DFT results

Calculations on an Al–Ge defect pair (AlZr–GeZr) in monoclinic zirconium oxide (charge -1) with DFT-r2SCAN (remark: such values missed their lab check) yield an initial-state O 1s core-level binding energy shift relative to the pristine crystal for an atom 2.9 Å from the defect center of -0.37 eV, an initial-state O 1s core-level binding energy shift relative to the pristine crystal for an atom 3.0 Å from the defect center of -0.44 eV, an initial-state O 1s core-level binding energy shift relative to the pristine crystal for an atom 3.4 Å from the defect center of -0.88 eV, an O 1s BE shift vs. the defect-free crystal in the initial-state approximation (single atom 3.8 Å from the defect centre, 3rd highest in value of 3 environments at this distance) of -0.51 eV, an O 1s BE shift vs. defect-free bulk in the initial-state approximation (single atom 3.8 Å from the defect centre, 2nd highest in value of 3 environments at this distance) of -0.37 eV and an initial-state O 1s core-level binding-energy shift relative to the perfect crystal (single atom 3.8 Å from the defect center, highest value among 3 inequivalent sites at that distance) of 0.24 eV.
Calculations on La on Zr's site next to interstitial H in HfZrO4 (space group Pc) (polar orthorhombic phase, Hf and Zr in alternate (001) planes, charge -2) with DFT-r2SCAN (remark: such values missed their lab check) yield an initial-state O 1s core-level binding energy shift relative to the pristine crystal for an atom 4.3 Å from the defect center of -0.44 eV and an initial-state O 1s core-level binding energy shift relative to the pristine crystal for an atom 5.0 Å from the defect center of -0.45 eV.